{"compound": "CsNaZnS2 (cesium sodium zinc sulfide)", "space_group": "C2/c", "system": "+1.5% uniaxial strain parallel to [100]", "method": "HSE", "maximum first-shell bond length around sulfur [Å]": 2.418, "mean strain normal to the load axis [%]": -0.572}
{"compound": "C4H8N2S2", "space_group": "C2/c", "system": "at 2 GPa", "method": "HSE06+D3", "maximum first-shell bond length around sulfur [Å]": 1.837, "ΔV/V_0 [%]": -11.65}
{"compound": "AuAgS4 (gold silver sulfide)", "space_group": "P2/c", "system": "ε_biax = +3% in the (001) plane", "method": "HSE", "maximum first-shell bond length around sulfur [Å]": 2.038, "perpendicular strain ε_⊥ along the (001) normal [%]": -1.838}
{"compound": "Mg4NiPtS8 (magnesium nickel platinum sulfide)", "space_group": "C2/m", "system": "+0.8% uniaxial strain parallel to [100]", "method": "r²SCAN", "maximum first-shell bond length around sulfur [Å]": 2.601, "mean strain normal to the load axis [%]": -0.266}